r²SCAN+rVV10 run on a single Ru adatom at a B step (with a triangular microfacet), with W in every third site of its edge, of Ru(0001) (remark: this method missed its lab check on barriers; the slab's magnetism may be an artefact; the added element's arrangement is assumed) finished: upper-terrace diffusion barrier (hopping) = 0.562 eV, additional step-edge barrier for exchange descent, taken as descent saddle energy minus terrace saddle energy = 0.230 eV
RPBE run on a single Bi adatom at a close-packed step of Au(100) (remark: the same calculation in r2SCAN+rVV10 missed its lab check on barriers) finished: upper-terrace diffusion barrier (hopping) = 0.740 eV, energy barrier for hops parallel to the step, at its lower edge = 0.335 eV, downhill hopping barrier across the step, from the upper edge = 0.960 eV, saddle-point energy for hopping down the step relative to the terrace-diffusion saddle point = 0.143 eV, push-out barrier for step descent, from the upper edge = 0.684 eV, additional step-edge barrier for exchange descent, taken as descent saddle energy minus terrace saddle energy = -0.133 eV
PBEsol run on a single Al adatom at a B step (with a triangular microfacet), with Zn in every second site of its edge, of Al(111) (remark: the same calculation in r2SCAN+rVV10 missed its lab check on barriers; the adatom is metastable, as it's lower once it enters or rearranges the surface; the added element's arrangement is assumed) finished: upper-terrace diffusion barrier (hopping) = 0.110 eV, energy barrier for hops parallel to the step, at its lower edge = 0.382 eV, downhill hopping barrier across the step, from the upper edge = 0.153 eV, saddle-point energy for hopping down the step relative to the terrace-diffusion saddle point = 0.043 eV, push-out barrier for step descent, from the upper edge = 0.205 eV, additional step-edge barrier for exchange descent, taken as descent saddle energy minus terrace saddle energy = 0.095 eV